DFT results

At the RPBE on r²SCAN geometries level, the recoil ejection of H from the surface of surface obtained by adding 5.1 HF units per nm² to clean Si(100) with p(2×2) dimer buckling (H recoil perpendicular to and away from the surface, outermost site, 1 H–Si surface bond, cell area 1.18 nm², 0 K) (remark: the same calculation in r2SCAN missed its lab check on differences between elements' cohesive energies) shows a ΔE for removal of neutral H to infinity (all atoms frozen) of 3.34 eV.